Simulation summary

Compound	Symmetry	Theory	Electron effective mass [m_0]
BaSrCa4F12	C2/m	LDA	0.53